CoNiGe4 (cobalt nickel germanide) (P4/mmm) was studied in PET-OMat-S (machine-learned potential), where its atomic volume equals 15 A^3/atom. Within MACE-MPA-0 (machine-learned potential), ordered TiTa0.5Nb0.5CuRu (Pmm2) (SL with (m, n) = (2, 2)) is found to have an atomic volume of 15 A^3/atom.